Q: What does PBE give for Te incorporated on the As sublattice (site 1 of 4) in ordered InAs0.5Sb0.5 (space group P4mm) (1 of 8 replaced)?
A: The density of states N(E) averaged over approximately EF ± 0.4 eV is 0.462 states/eV per atom.

Q: What does LDA give for Sc incorporated on the Zr sublattice in zirconium germanate (space group I-4m2) (1 of 5 replaced)?
A: The lattice constant a is 3.782 Å, the lattice parameter c is 10.15 Å, the average bond length at the dopant site (6 nearest neighbors) is 2.074 Å and the relative variation of the volume per atom is -0.733 %.

Measurements on MgO (Fm-3m) find an electron affinity of 1 eV.
Q: What does PBEsol give for magnesium oxide(1 1 0) surface (4.5-Å-thick slab)?
A: The electron affinity is 3.3 eV.

Task: estimate the r²SCAN result for La substituting for Mg in Mg2Zn3O5 (space group R-3m) (1 in 8).
Answer: lattice constant a 3.082 Å, lattice parameter c 37.21 Å, average bond length at the dopant site (6 nearest neighbors) 2.313 Å and relative variation of the volume per atom 6.833 %

Q: What does r²SCAN give for C2 Hf1 Si1(11-20) surface (space group R3m) (9.9-Å-thick slab)?
A: The electron affinity is 2.8 eV.

Q: What does PBEsol give for La1 S3 Sc2 (space group Immm)?
A: The formation energy is -2.0 eV per atom.

Q: What does PBEsol give for the (100) surface of YScInN3 (space group C2/m) (14.7 Å film)?
A: The electron affinity is 2.7 eV.

Task: estimate the PBE result for indium bismuthide(0 0 1) surface (space group P4/nmm) (5.0-Å-thick slab).
Answer: density of states N(E) averaged over approximately EF ± 0.2 eV 0.374 states/eV per atom

Q: What does PBE give for Mg1 Pb1 S2(0 1 0) surface (space group Pmmn) (8.5-Å-thick slab) (remark: doubtful: it includes the strain energy of another functional's geometry)?
A: The surface formation energy is 0.3 J/m².

Task: estimate the PBEsol result for Ca1 Sb2 Zn2(11-20) surface (space group P-3m1) (4.4-Å-thick slab).
Answer: average nearest-neighbour interatomic distance 2.718 Å, extent of the slab's atomic coordinates along the surface normal 2.778 Å and shortest interatomic distance 2.621 Å

Task: estimate the LDA result for a sheet of InTe (space group R3m) (3 layers).
Answer: cleavage energy Ecl 0.2 J/m²

Task: estimate the r²SCAN result for a neutral Co vacancy defect in fluorite-type cobalt disilicide (cobalt-rich, 24 atoms/cell).
Answer: E_f 2.5 eV